First-principles data

Compound  Space group  System  Method  Remark  Result
barium bismuth iodide (Ba$_{4}$BiI$_{5}$)  Immm, no. 71  neutral barium vacancy (VBa) (6-fold site), supercell size: 30 atoms  mTASK  -  cell spin magnetic moment 2 μB; largest local magnetic moment (spin contribution) 0.374 μB
In$_{2}$AlPAs$_{2}$  P1, no. 1  substitutional tin impurity at the aluminum site (SnAl) (next to 4 As), substitution level 1/4  HSE06  -  theoretical widest DOS gap near the Fermi level E$_{F}$ 0.740 eV; theoretical gap between the highest occupied and lowest unoccupied levels 0.000 eV
rubidium silver rhodium chloride (Rb$_{2}$AgRhCl$_{6}$)  P-3m1, no. 164  (10-10) facet, 12.0 Å thick  r²SCAN  -  ionization energy 5.22 eV
yttrium nickel silicide (YNi$_{3}$Si$_{2}$)  P6$_{3}$/mmc, no. 194  neutral yttrium vacancy (VY), supercell size: 36 atoms  r²SCAN  -  average outward displacement of the defect's nearest neighbors -0.026 Å; maximum atomic displacement in the host lattice 0.097 Å
Ag3PTe4  Pmn21  (110) surface, 11.3 Å film  HISS  -  theoretical E$_{g}$ (direct) 1.793 eV
intermetallic BaSrMg$_{12}$Zn$_{8}$  P-6m2, no. 187  -  PBEsol  doubtful  density of states N(E) averaged over approximately E$_{F}$ ± 0.4 eV 0.381 states/eV per atom
AgVF6  C2/m  neutral Ag vacancy, 32-atom cell, from the pure elements  r²SCAN  doubtful: it includes the strain energy of another functional's geometry  formation energy 2.03 eV
intermetallic Sr$_{2}$Pt$_{4}$Zn$_{3}$Al  P-4m2, no. 115  neutral zinc vacancy (VZn) (4-fold site), supercell size: 40 atoms  HSE06  -  density of states N(E) averaged over approximately E$_{F}$ ± 0.4 eV 0.274 states/eV per atom